Sr2CaP2 (Ibam) / r2SCAN+rVV10 / hole mass (along b): 0.41 m_e / hole mass (along c): 0.58 m_e / hole mass (along a): 4.6 m_e
β-B4O7Zn / r²SCAN / elastic constant (C44): 165 GPa / elastic constant (C55): 114 GPa / elastic constant (C66): 123 GPa
GeTi (Cmcm) / r²SCAN / electrons per atom (filled shells, Ti 3d): 3.0 / band centre from the Fermi level (filled shells, Ti 3d): -2.02 eV / electrons per atom (filled shells, Ge 4s): 1.3 / band centre from the Fermi level (filled shells, Ge 4s): -9.63 eV / electrons per atom (filled shells, Ge 4p): 3.0 / band centre from the Fermi level (filled shells, Ge 4p): -3.87 eV
Ni3Ti2Zn (P-3m1) / r²SCAN / nearest neighbours (Ti–Ni): 2.47 Å / nearest neighbours (Ni–Zn): 2.50 Å
BrClMg (P21/m) / r2SCAN+rVV10 / hole density of states mass: 3.6 m_e / effective density of valence states at 300 K: 1.7e+20 per cm³ / distance to the next valence band: 0.00 eV
AsCuS2 (Pna21) / r²SCAN / electron mass (along a): 0.48 m_e / electron mass (along c): 0.82 m_e / electron mass (along b): 1.2 m_e
Ti4GaAl (C2/m) / r²SCAN / quadrupole coupling size (Al): 9.36 MHz / highest NQR line (Al): 2.79 MHz
AgCa6In (I4/mmm) / r²SCAN / volume: 34.9 Å³ per atom
Ir3Se4Te2 (C2/m) / r²SCAN / states at the Fermi level per eV per atom of its element (Ir 5d): 0.29 / states at the Fermi level per eV per atom of its element (Te 5s): 0.027 / states at the Fermi level per eV per atom of its element (Te 5p): 0.11 / states at the Fermi level per eV per atom of its element (Se 4p): 0.32
CoLa8Ni2Ru (P2/m) / r²SCAN / unscreened plasma energy of free electrons: 2.43 eV / least unscreened plasma energy over polarisations: 2.08 eV / lowest plasmon: 9.83 eV / sunlight absorbed by an opaque piece: 43 % / daylight through a 10 nm film: 24 % / width of hyperbolic range: 0.00 eV
Ba2HfOS3 (Immm) / r2SCAN shifted to the HSE06 gap / refractive index at 589 nm (along a): 2.30 / refractive index at 589 nm (along b): 2.49 / refractive index at 589 nm (along c): 2.47
GaRh4Sn2Y (R-3m) / r²SCAN / bulk modulus: 132 GPa
Br8Li2Sn3 (C2/m) / r2SCAN+rVV10 / volume: 31.4 Å³ per atom
GaHf2Nb (P4/mmm) / r²SCAN / reflectance (450 nm): 49 % / reflectance (550 nm): 48 % / reflectance (633 nm): 51 % / reflectance (650 nm): 52 %
Bi2MgO6Sn (R3) / r2SCAN shifted to the HSE06 gap+SOC / onset of direct absorption at 1 per μm: 4.00 eV / calculated onset above band gap: 0.20 eV / onset of direct absorption at 10 per μm: 4.05 eV / direct absorption at 589 nm: 0.00 per μm / efficiency of an ideal solar cell 0.5 μm thick by direct absorption: 0.0 %
Ca2PdRh3Sb4 (P-4m2) / r²SCAN / field gradient Vzz (Ca): 0.49 ×10²¹ V/m² / field gradient's asymmetry (Ca): 0.71 / quadrupole coupling size (Ca): 0.482 MHz / highest NQR line (Ca): 0.098 MHz / field gradient Vzz (Pd): 3.41 ×10²¹ V/m² / field gradient's asymmetry (Pd): 0.00
Y3SbO7 (Cmcm) / r²SCAN / mean Bader basin volume (Y): 12.4 Å³ / mean Bader basin volume (Sb): 8.9 Å³ / mean Bader basin volume (O): 14.2 Å³
FePd2Rh (P4mm) / r²SCAN / unscreened plasma energy of free electrons: 6.07 eV / least unscreened plasma energy over polarisations: 4.74 eV / lowest plasmon: 8.35 eV / plasmonic quality −ε1/ε2 at 633 nm: 0.44 / sunlight absorbed by an opaque piece: 30 % / daylight through a 10 nm film: 18 %
CuIn2Pd4Sr (R-3m) / r²SCAN / shear modulus: 14.0 GPa / Young's modulus: 39.5 GPa / Poisson ratio: 0.41 / density: 8.62 g/cm³ / hydrostatic bulk modulus: 70.0 GPa / universal anisotropy index: 13
AuBa4Zn3 (Pmm2) / r²SCAN / states at Fermi level with spin-orbit coupling: 0.89 per eV per atom
InSi2Sr2 (P4/mbm) / r²SCAN / absorption of a small sphere in water (400 to 700 nm): 17 μm²/μm³ / absorption of a small sphere in water (700 to 1350 nm): 7.3 μm²/μm³
Ca4GaZn (P4/mmm) / r²SCAN / plasma frequency: 3.94 eV / rms Fermi velocity: 4.98 ×10⁵ m/s / resistivity times mean free path: 17.7 ×10⁻¹⁶ Ω m² / lowest plasma frequency: 3.79 eV / highest plasma frequency: 4.02 eV / resistivity times mean free path along best axis: 17.5 ×10⁻¹⁶ Ω m²
InPd4Se8 (F-43m) / r²SCAN / plasma frequency: 2.91 eV / rms Fermi velocity: 3.44 ×10⁵ m/s / resistivity times mean free path: 21.3 ×10⁻¹⁶ Ω m²
KU(BO3)2 (R-3) / r2SCAN+U / mean Bader basin volume (K): 19.9 Å³ / mean Bader basin volume (U): 15.5 Å³ / mean Bader basin volume (B): 1.7 Å³ / mean Bader basin volume (O): 16.9 Å³